ordered InSe0.5S0.5 in No. 8, free-standing 2D crystal, 2 monolayers by PBE+D3(BJ) -> ⟨dNN⟩ 2.577 angstrom, out-of-plane distance between the outermost atoms 13.68 angstrom, average layer-to-layer distance 8.215 angstrom
Tl3InS4 in No. 97 by mBJ -> conduction-band effective mass 0.36 m0
ordered MoS1.5Se0.5 in No. 12, free-standing 2D crystal, 2 monolayers by PBE+D3(BJ) -> ⟨dNN⟩ 2.419 angstrom, out-of-plane distance between the outermost atoms 9.480 angstrom, average layer-to-layer distance 6.085 angstrom
BaSrHfSnO6 in No. 10 by SevenNet-0 (machine-learned potential) -> V/N 14.4 Å3/atom
SnSTe in No. 156 by PBE+D3(BJ) -> average DOS within approximately ±0.4 eV of the Fermi level 0.371 states/eV per atom
GeO2 in Pa-3, (001) surface, 7.1 Å film by DFT (PBE) -> ⟨dNN⟩ 1.830 angstrom, height difference between the highest and lowest nuclei in the film 6.519 angstrom, closest atom–atom distance 1.775 angstrom
In3PAs2 in P3m1, (11-20) surface, 6.4 Å film by DFT (PBE) -> IP 4.93 eV
(11-20)-oriented CoPdNi surface in No. 156, 6.5 Å thick film by revPBE -> average DOS within approximately ±0.2 eV of the Fermi level 1.133 states/eV per atom, near-EF spin polarization -67.40 %, maximum local spin moment 2.019 Bohr magnetons
TiTaSi4 in F222, (110) surface, 6.2 Å film by DFT-LDA -> ⟨dNN⟩ 2.427 angstrom, height difference between the highest and lowest nuclei in the film 5.514 angstrom, closest atom–atom distance 2.362 angstrom
rutile SnO2 in No. 136 by DFT-LDA -> theoretical maximum bandgap in the neighbourhood of the Fermi energy 0.968 eV, theoretical HOMO-LUMO gap 0.968 eV; vs expt.: band gap 3.6 eV (bulk)
NbO2 in C2/m, (001) surface, 18.9 Å film by DFT (PBEsol) -> average DOS within approximately ±0.2 eV of the Fermi level 0.381 states/eV per atom
cubic Na3SbSe4 by revPBE+D3(BJ) (remark: doubtful: it includes the strain energy of another functional's geometry) -> E_form -0.74 eV/atom